crystal; space group; case; measured; method; result
MoH; P4_2/mmc, #131; F substitutional on H, with 25% fluorine; -; r²SCAN; density of states within about 0.4 eV of the Fermi energy 0.458 states/eV per atom
PtPdSi(110); F-43m, #216; d_slab = 10.1 Å; -; GGA-PBE; "mean NN distance 2.446 Å; vertical distance between the film's topmost and bottommost nuclei 8.123 Å; closest atom–atom distance 2.416 Å"
D022 TiAl3; -; neutral Al vacancy defect (site 2 of 2), 36-atom host supercell, Al-rich regime; -; PET-OMAD-S (machine-learned potential); ΔE_f 2.43 eV
Nb(001); -; d_slab = 11.6 Å; Nb (Im-3m): mean surface energy = 2.21 J/m² (at melting point, in vacuum, zero creep); PET-MAD-S 1.6 (machine-learned potential); surface energy 2.51 J m-2